Computed values

Task: estimate the r2SCAN molecular dynamics result for the recoil ejection of AlF from the surface of fluorinated α-Al2O3(0001), with 15.3 bridging F per nm² (kick along the outward normal to the group AlF as a whole with ligands that it shared with its neighbours, which has 3 Al-O, 2 Al-F and 1 F-Al bonds to the surface and whose Al lies 0.84 Å below the highest atom, 1.37 nm² cell at 0 K) (remark: not checked against measurements).
Answer: residual outward E$_{trans}$ of escaped AlF$_3$ (est., E$_{recoil}$ = 12.36 eV) 3.50 eV and residual outward E$_{trans}$ of escaped AlF$_3$ (est., E$_{recoil}$ = 19.74 eV) 7.72 eV